First-principles data

4H-SiC, substitutional vanadium on the Si site paired with a vacant Si site
functional: HSE06 hybrid DFT
remark: V_Si–v_Si(0) can rearrange into a lower defect; V_Si–v_Si can rearrange into a lower defect; v_Si can rearrange into a lower defect
association energy (positive means attraction) for neutral defects: 0.99 eV

baddeleyite (ZrO2), La-Ti pair (La_Zr–Ti_Zr)
functional: r2SCAN meta-GGA
remark: the host may rearrange around La_Zr–Ti_Zr(+2); the host may rearrange around La_Zr(+1)
association energy (positive means attraction) for (La_Zr-Ti_Zr)^{+2} formed from La_Zr^{+1} + Ti_Zr^{+1}: 0.25 eV